rocksalt Al0.75Sc0.25N co-doped with 8.33% Si on the cation sublattice and 8.33% C on the anion sublattice, stress-free, one quasi-random Al32Sc12Si4C4N44 cell by DFT (LDA) (remark: not checked against measurements) → unit-cell dimension a 4.147 Å
layered hexagonal (held flat) AlN with Si on 6.25% of the cation sites and compensating vacancies on 2.08% of the cation sites, clamped to the wurtzite phase's (0001) plane at 0% biaxial strain, one quasi-random Al44Si3N48 cell by DFT (PBEsol) (remark: not checked against measurements) → unit-cell dimension a 3.104 Å, lattice constant c 4.419 Å
sphalerite-type AlN with Be and Zr occupying 12.5% and 12.5% of the cation sublattice, respectively, stress-free, one quasi-random Al36Be6Zr6N48 cell by DFT (LDA) (remark: not checked against measurements) → unit-cell dimension a 4.373 Å
rutile TiO2 with 1 Ga for Ti and 1 V for Ti in 16 formula units, lowest arrangement found, stress-free, space group Cm, the ideal rutile cell's axes a ≤ b by DFT (LDA) (remark: not checked against measurements) → length of lattice vector a 4.550 Å, cell length b 4.550 Å, lattice parameter c 2.916 Å, cell volume per formula unit 30.18 Å3, largest deviation of α, β or γ from 90° 0.3 degrees
rock-salt Zn0.67Mg0.33O with 4.17% Ga substitution and 2.08% compensating cation vacancies (both per cation site), stress-free, one quasi-random Zn29Mg16Ga2O48 cell by DFT (PBEsol) (remark: not checked against measurements) → unit-cell dimension a 4.244 Å
layered hexagonal (held flat) AlN with Mg on 4.17% of the cation sites and Ge on 4.17% of the cation sites, stress-free, one quasi-random Al44Mg2Ge2N48 cell by DFT (LDA) (remark: not checked against measurements) → unit-cell dimension a 3.285 Å, lattice constant c 4.126 Å
held-flat layered hexagonal Zn0.67Mg0.33O with Se on the anion site at 4.17% occupancy, stress-free, one quasi-random Zn32Mg16O46Se2 cell by DFT (LDA) (remark: not checked against measurements) → unit-cell dimension a 3.425 Å, lattice constant c 4.414 Å
wurtzite ZnS with 50% Mg on the cation sublattice, stress-free, one quasi-random Zn24Mg24S48 cell by DFT (r2SCAN) (remark: not checked against measurements) → unit-cell dimension a 3.915 Å, lattice constant c 6.361 Å
Mg-doped zinc-blende BeO (33.3% of cations replaced), stress-free, one quasi-random Be32Mg16O48 cell by DFT (PBEsol) (remark: not checked against measurements) → unit-cell dimension a 4.056 Å
zb-ZnO with 4.17% of the cations replaced by Li and 2.08% of the O sites left vacant for charge compensation, stress-free, one quasi-random Zn46Li2O47 cell by DFT (PBEsol) (remark: not checked against measurements) → unit-cell dimension a 4.552 Å
sphalerite-type Al0.67Sc0.33N with Ca and Si occupying 2.08% and 2.08% of the cation sublattice, respectively, stress-free, one quasi-random Al30Sc16SiCaN48 cell by DFT (r2SCAN) (remark: not checked against measurements) → unit-cell dimension a 4.550 Å
(Sb, Li) co-doped anatase TiO2 (3 Sb_Ti + 1 Li_Ti in 16 f.u.), lowest arrangement found, stress-free, space group C2, the ideal anatase cell's axes a ≤ b by DFT (LDA) (remark: not checked against measurements) → length of lattice vector a 3.779 Å, cell length b 3.779 Å, lattice parameter c 9.592 Å, cell volume per formula unit 34.25 Å3
anatase-phase TiO2 with 1 Ti replaced by Sc and 1 O replaced by Cl in a cell of 16 formula units, lowest arrangement found, stress-free, space group Pm, the ideal anatase cell's axes a ≤ b by DFT (LDA) (remark: not checked against measurements) → length of lattice vector a 3.754 Å, cell length b 3.796 Å, lattice parameter c 9.532 Å, cell volume per formula unit 33.96 Å3, largest deviation of α, β or γ from 90° 0.3 degrees
polar Pca2₁ phase of HfO2 with 6.25 cat.% Tb and compensating vacancies on 1.56% of O sites, stress-free, one quasi-random Hf30Tb2O63 cell by hybrid DFT (HSE06) (remark: not checked against measurements) → unit-cell dimension a 5.264 Å, b-axis length 5.053 Å, lattice constant c 5.093 Å
anatase TiO2 with 1 W for Ti and 2 N for O in 16 formula units, lowest arrangement found, stress-free, space group Pm, the ideal anatase cell's axes a ≤ b by r²SCAN+rVV10 (remark: not checked against measurements) → length of lattice vector a 3.765 Å, cell length b 3.817 Å, lattice parameter c 9.522 Å, cell volume per formula unit 34.21 Å3, largest deviation of α, β or γ from 90° 0.4 degrees
8-formula-unit perovskite BaZrO3 cell containing 1 Zn and 2 Ta in place of Zr atoms, lowest arrangement found, stress-free, space group P4/m, pseudocubic axes a ≤ b ≤ c by DFT (PBEsol) (remark: not checked against measurements) → length of lattice vector a 4.132 Å, cell length b 4.149 Å, lattice parameter c 4.149 Å, cell volume per formula unit 71.11 Å3, ⟨B–X–B⟩ angle (B = octahedral cation, X = bridging anion) 175.5 degrees
(Mg, Zr) co-doped layered hexagonal AlN with 8.33% Mg and 8.33% Zr on the cation sites, layers held flat, clamped to the wurtzite phase's (0001) plane at -1% biaxial strain, one quasi-random Al40Mg4Zr4N48 cell by DFT (LDA) (remark: not checked against measurements) → unit-cell dimension a 3.126 Å, lattice constant c 4.484 Å
rock salt Zn0.67Mg0.33O with S on 2.08% of the anion sites, stress-free, one quasi-random Zn32Mg16O47S cell by DFT (LDA) (remark: not checked against measurements) → unit-cell dimension a 4.216 Å
(Ca, Hf) co-doped layered hexagonal Al0.67Sc0.33N with 8.33% Ca and 8.33% Hf on the cation sites, layers held flat, stress-free, one quasi-random Al24Sc16Hf4Ca4N48 cell by DFT (LDA) (remark: not checked against measurements) → unit-cell dimension a 3.496 Å, lattice constant c 4.343 Å
8-formula-unit CaTiO3 perovskite supercell with 1 Ba substituted for Ca and 1 Hf for Ti, one quasi-random cell, stress-free, space group P1, pseudocubic axes a ≤ b ≤ c by r²SCAN+rVV10 (remark: not checked against measurements) → length of lattice vector a 3.849 Å, cell length b 3.885 Å, lattice parameter c 3.887 Å, cell volume per formula unit 58.11 Å3
wurtzite ZnO with 33.3% Mn on the cation sublattice, stress-free, one quasi-random Zn32Mn16O48 cell by r²SCAN+rVV10 (remark: not checked against measurements; an electronic state is unsure) → unit-cell dimension a 3.273 Å, lattice constant c 5.253 Å
ZrO2 (polar orthorhombic, No. 29) doped with Ca and Mo on 6.25% and 6.25% of the cation sites respectively, stress-free, one quasi-random Zr28Ca2Mo2O64 cell by DFT (r2SCAN) (remark: not checked against measurements) → unit-cell dimension a 5.297 Å, b-axis length 5.081 Å, lattice constant c 5.109 Å
Zn-doped layered hexagonal BeO (50% of cation sites, layers held flat), stress-free, one quasi-random Be24Zn24O48 cell by DFT (r2SCAN) (remark: not checked against measurements) → unit-cell dimension a 3.024 Å, lattice constant c 4.889 Å
polar Pca2₁ phase of HfO2 with 6.25 cat.% La and compensating vacancies on 1.56% of O sites, (111) film at +3% biaxial strain, one quasi-random Hf30La2O63 cell by DFT (LDA) (remark: not checked against measurements) → unit-cell dimension a 5.272 Å, b-axis length 5.070 Å, lattice constant c 5.088 Å
wurtzite GaN with 16.7% Fe on the cation sublattice, stress-free, one quasi-random Ga40Fe8N48 cell by DFT (LDA) (remark: not checked against measurements; an electronic state is unsure) → unit-cell dimension a 3.145 Å, lattice constant c 5.146 Å
8-formula-unit perovskite SrZrO3 cell containing 1 Mg and 2 Nb in place of Zr atoms, lowest arrangement found, stress-free, space group P-1, pseudocubic axes a ≤ b ≤ c by DFT (LDA) (remark: not checked against measurements) → length of lattice vector a 4.012 Å, cell length b 4.013 Å, lattice parameter c 4.022 Å, cell volume per formula unit 64.76 Å3, ⟨B–X–B⟩ angle (B = octahedral cation, X = bridging anion) 156.7 degrees, largest deviation of α, β or γ from 90° 0.3 degrees
Co-doped zinc-blende ZnO (16.7% of cations replaced), stress-free, one quasi-random Zn40Co8O48 cell by r²SCAN+rVV10 (remark: not checked against measurements; an electronic state is unsure) → unit-cell dimension a 4.538 Å
layered hexagonal (held flat) Al0.75Sc0.25N with Zn on 2.08% of the cation sites and Hf on 2.08% of the cation sites, stress-free, one quasi-random Al34Sc12HfZnN48 cell by DFT (PBEsol) (remark: not checked against measurements) → unit-cell dimension a 3.410 Å, lattice constant c 4.271 Å
layered hexagonal (held flat) Al0.67Sc0.33N with Y on 16.7% of the cation sites, clamped to the wurtzite phase's (0001) plane at -2% biaxial strain, one quasi-random Al24Sc16Y8N48 cell by DFT (r2SCAN) (remark: not checked against measurements) → unit-cell dimension a 3.336 Å, lattice constant c 4.726 Å
calcium and zirconium co-doped Al0.75Sc0.25N, rocksalt phase, at 8.33% and 8.33% of the cation sites, respectively, stress-free, one quasi-random Al28Sc12Zr4Ca4N48 cell by DFT (r2SCAN) (remark: not checked against measurements) → unit-cell dimension a 4.314 Å
layered hexagonal (held flat) AlN with Mg on 8.33% of the cation sites and Si on 8.33% of the cation sites, clamped to the wurtzite phase's (0001) plane at 0% biaxial strain, one quasi-random Al40Mg4Si4N48 cell by DFT (PBEsol) (remark: not checked against measurements) → unit-cell dimension a 3.119 Å, lattice constant c 4.406 Å